First-principles data

Formula & Symmetry & System & Functional & Result & experiment \\
\hline
barium telluride & Immm & - & HSE06 & theoretical E$_{gap}$ 1.71 eV & - \\
BiCoMn$_{2}$O$_{6}$ & C222$_{1}$ & - & r2SCAN+U+rVV10 & crystal density 6.89 g cm⁻³; formation energy with respect to competing phases 61 meV/atom & - \\
Fe$_{2}$W$_{2}$O$_{9}$ & Cmc2$_{1}$ & - & r2SCAN+U & magnetization allowing for noncollinear spins 0.00 T; net magnetic moment per magnetic atom with unconstrained spin directions 0.00 μB & - \\
GaZr$_{2}$MoN$_{5}$ & P1 & - & r2SCAN & E$_{f}$ -1.19 eV per atom & - \\
tetragonal sodium cobalt selenide NaCo2Se2 & I4/mmm & - & r2SCAN & net magnetic moment μ 0.00 μ_B/atom & - \\
Ba2Sn2Te & I4/mmm & - & r2SCAN & crystal density 5.52 g cm⁻³; formation energy with respect to competing phases 139 meV/atom; atomization energy per atom 3.70 eV per atom; density of states at the Fermi level 0.44 per eV per atom & - \\
Fe2O3 & Cmc21 & - & r2SCAN+U & net magnetic moment μ 0.00 μ_B/atom & Fe2O3 (maghemite): saturation moment per atom = 0.476 μB (powder) \\
Cu$_{5}$Co$_{13}$O$_{24}$ & I$\bar{4}$m2 & - & r2SCAN+U & net magnetic moment μ 0.00 μ_B/atom & - \\
HfMoN & P4/nmm & - & r2SCAN & crystal density 12.15 g cm⁻³; formation energy with respect to competing phases 35 meV/atom; atomization energy per atom 6.87 eV per atom; density of states at the Fermi level 0.35 per eV per atom & - \\
ZrWS$_{5}$ & Cmcm & - & r2SCAN+rVV10 & crystal density 4.98 g cm⁻³; formation energy with respect to competing phases 280 meV/atom; atomization energy per atom 5.19 eV per atom; density of states at the Fermi level 0.14 per eV per atom & - \\
LaMn2SiC & Cmcm & - & r2SCAN & E(lowest non-FM order) − E(FM) -111 meV per magnetic atom & - \\
Ni$_{2}$AlSi & Fm$\bar{3}$m & - & r2SCAN & E$_{f}$ -0.54 eV per atom & - \\
half-Heusler HfIrBi & - & start: HSE06 & G₀W₀@HSE06 with spin-orbit coupling & energy margin of the topological classification (G0W0) 0.62 eV; E$_{inv}$ (G0W0, negative for inverted bands) -0.62 eV; persistent inversion energy in the single-shot GW approximation -0.62 eV & - \\
CoInTeO$_{5}$ & P$\bar{1}$ & - & r2SCAN+U+rVV10 & E$_{f}$ -1.40 eV per atom & - \\
LiSn$_{2}$As$_{2}$ & R$\bar{3}$m & - & rev-vdW-DF2 & monolayer ionization potential 4.83 eV; vacuum level offset ΔE$_{vac}$ between the two sides of an isolated layer 0.00 eV; theoretical ΔE$_{g}$ (free-standing 1L − bulk) 0.00 eV; net sheet magnetisation of a free-standing layer 0 μB per nm²; exfoliation energy (E$_{exf}$) 56.8 meV/Å² & - \\
Sn2GeO4 & P-1 & - & r2SCAN+rVV10 & E$_{f}$ -1.60 eV per atom & - \\